{"formula": "In₃GaSe₂S₂", "sg": "R3m", "case": "uniaxial [11-20] strain of +1.5%", "xc": "rVV10", "average volume per atom [Å3/atom]": 27.8}
{"formula": "La₄PdPtSi₆", "sg": "C2", "xc": "DFT-LDA", "calculated bandgap energy [eV]": 0.00}
{"formula": "Cd₂HgZnS₄", "sg": "R3m", "xc": "HSE06 hybrid DFT", "calculated bandgap energy [eV]": 1.62}
{"formula": "ZrTiNi₄Si₄", "sg": "Cmmm", "xc": "r2SCAN meta-GGA", "average volume per atom [Å3/atom]": 13.2}